First-principles data

Compound  System  Functional  Remark  Core-level P 2p binding-energy shift (relative to P on Si's site at charge +1) [eV]  Initial-state part of the P 2p shift (relative to P on Si's site at charge +1) [eV]  Final-state (screening) part of the P 2p shift (relative to P on Si's site at charge +1) [eV]
zircon-type ZrSiO4  complex formed by N on the O site and P on the Si site, charge 0, atom: P with 1 N at 1.56 Å and 3 O at 1.57 Å, part of the defect  r²SCAN ΔSCF  such values missed their lab check, which had only other elements  -1.39  -1.13  -0.26